{"compound": "Ag3 Ge1 O5 Sc1", "space_group": "P2/c", "method": "r2SCAN", "total magnetic moment per atom [μB/atom]": 0.0}